Calculated properties

Calculations on O-deficient site (V_O) with added S close to the a-SiO<sub>2</sub>/a-InGaZnO<sub>4</sub> interface (in the amorphous InGaZnO<sub>4</sub>, 6.4 Å away from interface 1) with HSE06 hybrid DFT (remark: one site in one model; one charge is only metastable; the glass itself may hold the carrier; includes a wider rearrangement of the stack; this method missed its lab check) yield a trap energy E<sub>T</sub> − E<sub>V</sub> for the +2/+1 transition, with respect to the a-InGaZnO<sub>4</sub> valence band of 2.96 eV.